DFT results

Formula & Symmetry & Case & Functional & Remark & Result \\
\hline
NiAuCo$_2$In$_2$ & P3m1 & - & GGA-PBEsol & - & heat of formation 0.0 eV per atom \\
W$_2$MoO$_9$ & P$\bar{3}$m1 & +0.8% uniaxial deformation along [0001] & GGA-PBEsol & - & strain energy per atom 0.441 meV atom⁻¹; longitudinal stress in uniaxial tension (+) or compression (−) 1.488 GPa \\
Ir$_2$Ni$_2$SiGe$_3$ & Pm & P = 8 GPa & GGA-PBEsol & doubtful: the k-mesh, or the interpolation on it, may be too coarse & average DOS within approximately ±0.2 eV of the Fermi level 0.338 states/eV per atom \\
ordered Ge$_{0.5}$Sn$_{0.5}$S & P4mm & - & PBE+D2 & - & calculated band gap 0.3 eV \\
K3TeF & Pm-3m & +2.4% biaxial strain in the (001) plane, other dimensions held & PBE+D3 & doubtful & strain energy per atom 5.121 meV atom⁻¹; direction-averaged in-plane stress σ$_{ip}$ (positive for tension) 1.103 GPa \\
Pb5C4Ge & Imm2 & - & TPSS & - & average DOS within approximately ±0.2 eV of the Fermi level 0.106 states/eV per atom \\
CrWVO6 & P-421m & +2.4% biaxial strain in the (001) plane, other dimensions held & GGA-PBEsol & - & mean nearest-neighbour (NN) spacing 1.960 Å; distance from tungsten to the closest atom in its first coordination shell 1.933 Å; longest W–neighbour distance in the first coordination sphere 1.987 Å \\
kesterite-type copper zinc tin selenide & - & +2% equibiaxial strain in (001) & PET-OMat-S+D3(BJ) (machine-learned potential) & - & strain energy per atom 3.362 meV atom⁻¹; direction-averaged in-plane stress σ$_{ip}$ (positive for tension) 1.155 GPa \\
Ge$_2$SnN$_4$ & R3m & - & revPBE & doubtful: it includes the strain energy of another functional's geometry & heat of formation 0.3 eV per atom \\
InGa$_5$N$_6$ & R3 & +1.6% equibiaxial strain in (11$\bar{2}$0) & HSE06@PBE & - & calculated band gap 2.1 eV \\
BaIn$_2$P$_2$ & P6$_3$/mmc & - & GGA-PBE & doubtful: the gap is so narrow that the bands may be inverted & electron band mass 0.06 m_0 \\
MgCd$_2$HgO$_4$ & R3m & - & CHGNet 0.3.0 (machine-learned potential) & - & lowest zone-centre optic mode frequency (negative when imaginary) 33.97 cm^-1 \\
WMoSSe$_3$ & Cm & - & PET-OMat-S+D3(BJ) (machine-learned potential) & - & heat of formation -0.7 eV per atom \\
ditantalum pentoxide & Cmmm & (100) in-plane biaxial strain of +2%, no out-of-plane cell relaxation & GGA-PBEsol & - & strain energy per atom 18.89 meV atom⁻¹; direction-averaged in-plane stress σ$_{ip}$ (positive for tension) 10.73 GPa \\
Mg$_2$TiSiO$_6$ & R3 & - & GGA-PBE & - & direction-averaged hole mass m$_h$ (harmonic mean) 1.671 m_0 \\
diphosphorus pentaselenide & Fdd2 & (100) in-plane biaxial strain of +2.4%, no out-of-plane cell relaxation & GGA-PBEsol & - & direction-averaged hole mass m$_h$ (harmonic mean) 0.698 m_0; strain energy per atom 1.005 meV atom⁻¹; direction-averaged in-plane stress σ$_{ip}$ (positive for tension) 0.487 GPa \\